Calculated properties

Crystal  Symmetry  Functional  Result
ZnFeO2F5  Imma, No. 74  r2SCAN+U  formation energy from the elements -2.0 eV atom⁻¹
Zr3N2  Immm  r2SCAN  C11 364 GPa; C12 101 GPa; C13 102 GPa; C22 404 GPa; C23 125 GPa; C33 319 GPa
Pd12Zr3Mg  P4/mmm, No. 123  r2SCAN  worst-axis ρ_0λ 45.6 ×10⁻¹⁶ Ω m²
Sc7NiI12  R-3, No. 148  r2SCAN+rVV10  B/G ratio 1.40; longitudinal sound velocity 3.13 km s⁻¹; shear sound velocity 1.89 km s⁻¹; mean sound velocity v_m 2.09 km s⁻¹; Debye characteristic temperature 196 K; minimum phonon thermal conductivity 0.38 W/m-K
RuMgY2  P4/mmm, No. 123  r2SCAN  L* (CIELAB colour) 79; a* -3; CIE b* 4; chroma (C*_ab) 5
Na2LiB5P2O14  P21/m  r2SCAN+SOC  spin splitting of the valence band 0.00 meV; valence-band linear Rashba/Dresselhaus spin-splitting coefficient 0.00 eV Å; magnitude of the conduction-band spin splitting 0.00 meV; conduction-band spin-splitting coefficient α 0.00 eV Å
Zn10ScBa  Pmmm, No. 47  r2SCAN  Zn–Zn nearest-neighbor distance 2.51 Å; Sc–Zn nearest-neighbor distance 2.90 Å; Ba–Zn nearest-neighbor distance 3.23 Å
Sn4La10O3  I4/mmm, No. 139  r2SCAN  imaginary part of the interband dielectric function at 0.5 eV 64; imaginary part of the interband dielectric function at 0.75 eV 24; imaginary part of the interband dielectric function at 1 eV 15; imaginary part of the interband dielectric function at 1.25 eV 12; imaginary part of the interband dielectric function at 1.5 eV 17; imaginary part of the interband dielectric function at 2 eV 14
Ga11Ti5  P4mm, No. 99  r2SCAN  volume-normalized absorption cross section of a small nanosphere in water (400–700 nm) 9.5 μm²/μm³; volume-normalized absorption cross section of a small nanosphere in water (700–1350 nm) 4.0 μm²/μm³
Hf2V3Pt  R-3m  r2SCAN  magnetic moment per atom 0.0 μ_B/atom
Zn2Cu4La3  C2/m, No. 12  r2SCAN  worst-axis ρ_0λ 18.0 ×10⁻¹⁶ Ω m²
MnCoTeO6  P42nm, No. 102  r2SCAN+U  C11 264 GPa; C12 174 GPa; C13 142 GPa; C33 401 GPa; C44 106 GPa; C66 190 GPa
SnRu4Sc5  P4/mmm, No. 123  r2SCAN  formation energy from the elements -0.6 eV atom⁻¹
SrPdGe  P213  r2SCAN  mean atomic volume 24 Å³ per atom
Al8Fe4Sr  I4/mmm, No. 139  r2SCAN  site-resolved magnetic moment (Sr) -0.04 μ_B; site-resolved magnetic moment (Fe) 2.24 μ_B
Hf3Li4S8  R-3m, No. 166  r2SCAN  Li–S nearest-neighbor distance 2.40 Å; Hf–S nearest-neighbor distance 2.54 Å; Li–Li nearest-neighbor distance 2.60 Å
Sc4GeTeSe2  P2/m, No. 10  HSE06  computed energy gap 0.0 eV
Ga2ZnAuSr  I-4m2, No. 119  r2SCAN  imaginary part of the interband dielectric function at 0.5 eV 56; imaginary part of the interband dielectric function at 0.75 eV 32; imaginary part of the interband dielectric function at 1 eV 17; imaginary part of the interband dielectric function at 1.25 eV 16; imaginary part of the interband dielectric function at 1.5 eV 15; imaginary part of the interband dielectric function at 2 eV 14
ZnRh2Y4  P4/mmm, No. 123  r2SCAN  imaginary part of the interband dielectric function at 3 eV 11; imaginary part of the interband dielectric function at 5 eV 8.9
Pu3NpRb4O12  I4/mmm, No. 139  r2SCAN+U  Pu 6d orbital occupancy per atom 1.5; plutonium 6d band centre (filled states only, valence band top at zero) -3.03 eV; Pu 5f orbital occupancy per atom 4.7; plutonium 5f band centre (filled states only, valence band top at zero) -1.55 eV; O 2p orbital occupancy per atom 4.7; oxygen 2p band centre (filled states only, valence band top at zero) -2.13 eV
Na2TeBr6  R-3  r2SCAN+rVV10  electron effective mass m* 2.00 mₑ
PdBa4O6  R-3c, No. 167  r2SCAN  bulk modulus B_0 84 GPa
Al2Cs2GeSi  P4mm, No. 99  r2SCAN  ħω_p 2.05 eV; rms Fermi velocity ⟨v_F²⟩^(1/2) 5.39 ×10⁵ m/s; electrical resistivity times electron MFP 69.9 ×10⁻¹⁶ Ω m²; smallest principal plasma frequency 0.26 eV; maximum plasma frequency 2.50 eV; resistivity scaling figure of merit ρλ for the best axis 47.0 ×10⁻¹⁶ Ω m²
Ba2AgAu4Ge3  P-4m2  r2SCAN  mean imaginary dielectric constant ε₂ due to interband transitions at wavelengths of 800 to 2500 nm 28